With r²SCAN, we obtain for orthorhombic Ba₃Cu₆Ga₅ [Immm, no. 71] an interband part of Im ε(ω) at a photon energy of 0.5 eV of 90, an interband part of Im ε(ω) at a photon energy of 0.75 eV of 55, an interband part of Im ε(ω) at a photon energy of 1 eV of 40, an interband part of Im ε(ω) at a photon energy of 1.25 eV of 28, an interband part of Im ε(ω) at a photon energy of 1.5 eV of 20 and an interband part of Im ε(ω) at a photon energy of 2 eV of 13. With r²SCAN, we obtain for monoclinic Ga₂TiO₅ [C2/c, no. 15] a n(Ga 4s) per atom summed over filled states of 0.5, a band center ε_4s − E_VBM of occupied Ga states of -5.74 eV, a n(Ga 4p) per atom summed over filled states of 0.7, a band center ε_4p − E_VBM of occupied Ga states of -3.62 eV, a n(Ti 3d) per atom summed over filled states of 1.9 and a band center ε_3d − E_VBM of occupied Ti states of -3.20 eV. With r²SCAN, we obtain for hexagonal LaRh₄Cu [P6̄m2, no. 187] a plasma frequency of 4.13 eV, a root-mean-square Fermi velocity of 3.51 ×10⁵ m/s, a ρλ of 11.6 ×10⁻¹⁶ Ω m², a ħω_p,min of 2.97 eV, a max. plasma freq. of 4.60 eV and a figure of merit ρλ along the optimal transport axis of 10.1 ×10⁻¹⁶ Ω m². With r²SCAN, we obtain for tetragonal HfPt₅As [P4/mmm, no. 123] (remark: metallic, and in good metals electrons carry most of the heat) a K/μ of 3.77, a speed of sound (longitudinal) of 3.97 km/s, a sound velocity vT (shear mode) of 1.76 km/s, a Debye-averaged speed of sound of 1.98 km/s, a Debye characteristic temperature of 232 K and a minimal lattice thermal conductivity (k_min) of 0.64 W/mK. Calculations on rhombohedral HgMnI₂ [R3̄m, no. 166] with r2SCAN+U+rVV10 shifted to the HSE06 gap yield an ordinary-ray index of refraction at a wavelength of 589 nm of 2.44 and a refractive index n in the crystallographic c direction at λ = 589 nm of 2.47. With r²SCAN, we obtain for tetragonal LaCu₂GaSn [P4/nmm, no. 129] a Ga quadrupolar coupling constant CQ (absolute value) of 20.7 MHz, a maximum gallium nuclear quadrupole resonance (NQR) frequency of 10.3 MHz, an EFG Vzz (Sn) of 5.02 ×10²¹ V/m² and an electric field gradient asymmetry η at the tin nucleus of 0.00. With r²SCAN, we obtain for orthorhombic KBaVO₄ [Pnma, no. 62] a n(K 3p) per atom summed over filled states of 6.0, a band center ε_3p − E_VBM of occupied K states of -11.68 eV, a n(Ba 5p) per atom summed over filled states of 5.9, a band center ε_5p − E_VBM of occupied Ba states of -9.87 eV, a n(V 3d) per atom summed over filled states of 3.0 and a band center ε_3d − E_VBM of occupied V states of -2.54 eV. With r²SCAN, we obtain for tetragonal FePtAl₂ [P4/mmm, no. 123] a site-averaged Fe spin moment (incl. induced contributions) of 2.04 μB. Calculations on monoclinic Cu₂Al₂Te₃Se [C2, no. 5] with r2SCAN+rVV10 yield a volume per atom of 25.5 Å³ per atom. Calculations on CaPbMn2F8 [Cmmm] with r2SCAN+U yield a valence-band separation Ev1 − Ev2 within the VBM spin channel of 0.00 eV. With r²SCAN, we obtain for Ba4Pd3ThO12 [R-3m] an electron DOS effective mass of 18 m₀, an effective conduction band density of states (300 K) of 2e+21 cm^-3, an energy of the next conduction band above the lowest one of 0.00 eV, an effective mass of a hole (m*h) of 4.5 m₀, a hole density-of-states effective mass of 8.6 m₀ and a hole effective density of states (Nv) at 300 K of 6.3e+20 cm^-3. Calculations on monoclinic EuHfSi₂O₇ [C2, no. 5] with r²SCAN yield an energy above hull (E_hull) of 17 meV atom⁻¹, a crystal binding energy relative to isolated atoms of 6.75 eV per atom, a density ρ of 5.90 g cm⁻³ and a formation energy per atom including spin-orbit coupling of -3.318 eV per atom.